hybrid DFT (HSE06) run on 4H-SiC (space group P6_3mc), substitutional Pd impurity at the Si site (Pd_Si), Wyckoff 2b site, 4-fold coordinated by C, mean neighbour distance 1.89 Å finished: emission width at 300 K (electron capture at charge 0) = 0.38 eV
rev-vdW-DF2//r2SCAN+rVV10 run on fluorinated α-Al2O3(0001), with 15.3 bridging F per nm², after replacing 1.5 O per nm² by 2 F each, removal of one surface atom as AlF3(g), 1.37 nm² cell (remark: not checked against measurements; a rebuilt layer, which a real surface needn't reach; an upper bound) finished: removal energy (at the easiest site found, with any ligands taken from the surface) = 2.82 eV
transition-state theory on optB88-vdW//r2SCAN+rVV10 run on amorphous TiO2 with 4.1 OH per nm², reaction butanal → C4H7O* + H* (as an enolate), 1.46 nm² cell, gas at 10 Pa (remark: r2SCAN+rVV10 missed its lab check on sticking probabilities; one patch of a glass that a learned potential made; with estimated vibrations) finished: log10 of the rate constant of the reaction from the adsorbed state in s⁻¹ (250 °C) = 1.4
r2SCAN+rVV10 run on single-atom Mo on a free-standing graphene monolayer with a 4-atom vacancy (central C + 3 first neighbours), at the site where it adsorbs (remark: this method missed its lab check) finished: distance from the sheet's mid-plane = 0.01 Å
r2SCAN ΔSCF run on amorphous multicomponent oxide with In, Ga and Zn cations in a mole ratio of 1:3:2, Zn atom (neighbours O at 1.84, 1.89 and 1.95 Å; nearest metal Ga at 2.91 Å; 2.4 Å from the defect) at an O vacancy (charge +2; the missing O was bonded to 1 Ga and 2 Zn; nearest metals Zn at 2.4 Å, Zn at 2.6 Å, Ga at 2.8 Å, Ga at 3.4 Å and Ga at 3.4 Å) (remark: not checked against measurements; a learned potential made the glass; without the cell's charged background, about 0.2 eV higher per unit of positive charge) finished: core-level Zn 2p binding-energy shift (relative to its element's mean in the defect-free film) = 0.36 eV
B2GP-PLYP-D3(BJ)//ωB97X-D3(BJ) run on gas-phase DEA channel Zn(NCO)2 + e⁻ → Zn(NCO) + NCO⁻ (remark: not checked against measurements) finished: thermochemical threshold energy at 0 K = 0.89 eV
DFT (r2SCAN) run on interstitial O near the interface of amorphous Al2O3 on amorphous InGaZnO4, 5.3 Å into the amorphous InGaZnO4 from interface 2, bonded to 1 Ga + 1 O + 1 Zn at charge +2, bonded to 1 Ga + 2 In at charge -2 (remark: one site in one model; a metastable level in HSE06; the glass itself may hold the carrier; not converged with the cell's size; its depth differs with its charge; the same calculation in HSE06 missed its lab check) finished: transition level above valence band of amorphous InGaZnO4 (-1/-2) = 0.70 eV
harmonic transition-state theory on rev-vdW-DF2 run on the reaction Ru(tmm)* → Ru(CH2C(CH)CH2)* + H* on Ru(10-15), tmm: trimethylenemethane (remark: this method missed its lab check on barriers) finished: log10 of the forward rate constant in s⁻¹ (200 °C) = 7.4, log10 of the forward rate constant in s⁻¹ (300 °C) = 8.3, log10 of the forward rate constant in s⁻¹ (400 °C) = 8.9, log10 of the backward rate constant in s⁻¹ (300 °C, per site at unit coverages) = 6.3
harmonic transition-state theory on r2SCAN+rVV10//rev-vdW-DF2 run on Al(CH3)3F* + RhF5* → Al(CH3)2F* + Rh(CH3)F5* on Rh(111) (remark: the same calculation in rev-vdW-DF2 missed its lab check on barriers; the energy of spin polarization is rev-vdW-DF2's; only an estimate, as no saddle converged; the slab's lower magnetic state isn't used; further bonds break past the saddle) finished: log10 of the backward rate constant in s⁻¹ (300 °C, per site at unit coverages) = 2.5
HSE06-D3(BJ)//r2SCAN+rVV10 run on clean (001) surface of GaAs in the β2(2×4) structure, reaction AsH3(g) → AsH2* + H* (dissociative adsorption) at the two atoms of one dimer (bare As and bare As), for a top dimer in a 2.55 nm² periodic cell (remark: r2SCAN+rVV10 missed its lab check on barriers; a higher saddle may lie on the way) finished: transition-state energy (relative to the separated reactants) = 1.61 eV, reverse barrier = 0.45 eV
a collision-limit estimate on r2SCAN-D4//PBE0-D3(BJ) run on gas-phase reaction BH2(NH2) → BH2 + NH2 (remark: not checked against measurements) finished: log10 of an upper bound on the high-pressure rate constant in s⁻¹ (200 °C) = -44.2, log10 of an upper bound on the high-pressure rate constant in s⁻¹ (300 °C) = -33.2, log10 of an upper bound on the high-pressure rate constant in s⁻¹ (400 °C) = -25.5
LAK on r2SCAN geometries run on a-GaZnO (Ga:Zn = 2:1), Ga atom (neighbours O at 1.78, 1.83, 1.88 and 1.90 Å; nearest metal Ga at 2.97 Å; 4.34 Å from the defect) at an O vacancy (charge +1; the missing O was bonded to 3 Ga; nearest metals Ga at 1.8 Å, Ga at 1.8 Å, Ga at 2.6 Å, Ga at 3.5 Å and Ga at 3.5 Å) (remark: a learned potential made the glass; this form is never the stable one in HSE06) finished: net s spin on the atom (in its PAW sphere) = 0.003 electrons, net p spin on the atom (in its PAW sphere) = 0.003 electrons, net d spin on the atom (in its PAW sphere) = 0.001 electrons
scalar-relativistic PBE0 run on neutral Ag atom interacting with a neutral La atom in vacuum, vs. E_cm, classical scattering on the repulsive part of V(r), lowest state found (remark: not checked against measurements) finished: momentum-transfer cross section (at 100 eV) = 5.28 Å², momentum-transfer cross section (at 300 eV) = 3.49 Å², momentum-transfer cross section (at 1000 eV) = 2.03 Å², momentum-transfer cross section (at 3000 eV) = 1.10 Å²
PBEsol on r2SCAN+rVV10 geometries run on a (001) superlattice of perovskite SrTiO3 and BaZrO3, 2 and 2 cation planes in turn, stress-free, space group Pc, pseudocubic axes a ≤ b (remark: not checked against measurements) finished: mean Born effective charge of Sr along a = 2.58 e, mean Born effective charge of Sr along b = 2.58 e, mean Born effective charge of Sr along c = 2.48 e, mean Born effective charge of Ba along a = 2.73 e, mean Born effective charge of Ba along b = 2.73 e, mean Born effective charge of Ba along c = 2.84 e
PBE0-D3(BJ)//ωB97X-D3(BJ) run on gas-phase dissociative ionization e⁻ + CoEt(CO)3 → CoEt(CO)2⁺ + CO + 2 e⁻ (remark: not checked against measurements; the double hybrid and the other functionals disagree) finished: thermochemical threshold energy at 0 K = 7.94 eV
r2SCAN+rVV10 run on Pt(111) with 0.9×10¹⁴ cm⁻² O adsorbed on the terrace, etch step *Pt + *O → PtO(g) (the Pt is an adatom, and takes O from the terrace), 1.07 nm² surface cell (remark: not checked against measurements; its electronic state is in doubt) finished: activation barrier = 0.60 eV